Simulation summary

PbCdF6 (space group R-3) by r2SCAN -> crystallographic density Dx 5.77 g cm⁻³, formation energy ΔEcp relative to the most competing phases -21 meV/atom, crystal binding energy relative to isolated atoms 3.39 eV/atom
Pt4AgIn5 (space group P3m1, no. 156) by r2SCAN -> crystallographic density Dx 12.23 g cm⁻³, formation energy ΔEcp relative to the most competing phases 56 meV/atom, crystal binding energy relative to isolated atoms 4.25 eV/atom, electronic density of states at the Fermi level N(EF) 0.33 per eV per atom